Calculations on Fe₆Mn₂H in Fm3̄m, #225 with r²SCAN yield a largest atom-resolved magnetic moment of 3.84 μB, a saturation magnetization of 0.59 T, an absolute spin polarisation at the Fermi level of 84 % and an energetic preference for ferromagnetism over the lowest-lying alternative ordering of -41 meV per magnetic atom.
Calculations on MoAu₂PtO₆ in C2/c, #15 with r²SCAN yield a ΔEf of -0.94 eV per atom.
Calculations on Os₂Si in Pnma, #62 with r²SCAN yield an atomic volume of 13.3 Å^3/atom.
Calculations on YMn₂CmO₃Se₂ in C222, #21 with r²SCAN, by a search for non-collinear orders yield a net magnetisation with non-collinear spins allowed of 0.00 μB per formula unit.
Calculations on LiCa5CoPd3N2 in Pmm2 with r²SCAN yield a bulk modulus B0 of 69 GPa.
With PBEsol+DMFT at 600 K with a fixed double counting, we obtain for Al₂Ru₃MnMo₂ in Pn3̄m, #224 (double counting: fixed, bands: pbesol, kelvin: 600) a proportion of states on the magnetic ions at the poorer edge of the DMFT band gap, defined as 0 if the gap is absent or set by a broad band of 0.00 %.
With r²SCAN, we obtain for the (110) surface of FeTe₂ (iron ditelluride) in Pa3̄, #205 a work function φ of 4.99 eV.
With r²SCAN, we obtain for ScY₂O₃N in R3m, #160 a modulus of elasticity in shear of 52 GPa and a Young's modulus of elasticity of 141 GPa.
With r²SCAN+U, we obtain for FeLaPbSrO₆ in P2₁, #4 a total magnetic moment per atom of 0.00 μB/atom.
Calculations on MoLiS₂ in P1̄, #2 with r²SCANh yield a calculated minimum direct energy gap of 1.65 eV, a theoretical density of 4.53 g/cc and a formation energy with respect to competing phases of 15 meV atom⁻¹.
With PBEsol, we obtain for the (0001) surface of Fe₄Nb₂ZrSi in R3m, #160 a specific surface energy of 2.70 J m⁻².
Calculations on Mn₂VGeC in Cmcm, #63 with r²SCAN yield a theoretical density of 6.92 g/cc, an E_coh of 4.75 eV per atom and a DOS at EF of 0.345 per eV per atom.
With r²SCAN+U, we obtain for VAsO₄ in P2₁/c, #14 a bulk modulus B0 of 79 GPa.
Calculations on the (331) surface of antifluorite magnesium germanide in Fm3̄m, #225 with r²SCAN yield a specific surface energy of 0.83 J m⁻².
With r²SCAN+U, we obtain for Ti₅O₈ in Cmcm, #63 a bulk modulus B0 of 144 GPa.
Calculations on Ga₂₀Sr₉O₃₄Cl₁₀ in P3̄, #147 with r²SCANh yield a calculated electronic band gap of 3.63 eV.
With r²SCAN, we obtain for Co3Cu5 in R-3m (remark: the magnetic order is undecided) a total magnetic moment per atom of 0.67 μB/atom.
Calculations on the (150) surface of LuFeSi2 in Cmcm with r²SCAN yield a work function φ of 4.20 eV.
With r²SCAN, we obtain for CuRuFeMnTi₂ in P4/nmm, #129 a theoretical density of 7.57 g/cc, a formation energy with respect to competing phases of 33 meV atom⁻¹, an E_coh of 4.94 eV per atom and a DOS at EF of 0.45 per eV per atom.
Calculations on Sc₃Li₂AsS₄ in R3̄m, #166 with r²SCAN yield a modulus of elasticity in shear of 41 GPa and a Young's modulus of elasticity of 101 GPa.
Calculations on Cd5Fe18O32 in R3m with r²SCAN+U yield an atomic volume of 11.7 Å^3/atom.
Calculations on LaY2Ti4N8 in I4/mmm with r²SCAN yield a bulk modulus B0 of 168 GPa.
Calculations on GeV₃OS₄ in P1̄, #2 with r²SCAN+rVV10 yield a ΔEf of -1.28 eV per atom.
Calculations on PtNiGeO₅ in P1̄, #2 with r²SCAN+U yield a theoretical density of 8.14 g/cc and a formation energy with respect to competing phases of 51 meV atom⁻¹.
With r²SCAN, we obtain for Ra₄NaB₃N₆ in Im3̄m, #229 a ΔEf of -1.06 eV per atom.
With r²SCAN, we obtain for VScGe in I4/mmm, #139 a bulk modulus B0 of 98 GPa.
With HSE06, we obtain for Sc₂NiLi₂O₅ in R3m, #160 a calculated electronic band gap of 3.88 eV.
Calculations on WBaF₈ in Pmmn, #59 with r²SCAN yield a total magnetic moment per atom of 0.00 μB/atom.
Calculations on TiBa₄As₄ in P4̄3n, #218 with HSEsol yield a calculated minimum direct energy gap of 1.54 eV, a bandgap calculated with spin–orbit coupling (SOC) of 1.48 eV, a theoretical density of 4.98 g/cc and a formation energy with respect to competing phases of -31 meV atom⁻¹.
With r²SCAN+rVV10, we obtain for Zr2SiSe6 in P21/c a theoretical density of 4.87 g/cc, a formation energy with respect to competing phases of 5 meV atom⁻¹ and an E_coh of 4.88 eV per atom.
Calculations on RhScB in P6̄2m, #189 with r²SCAN yield a ΔEf of -0.84 eV per atom.
With r²SCAN+rVV10, we obtain for ScHfC₂N₅ in Cc, #9 a ΔEf of -0.89 eV per atom.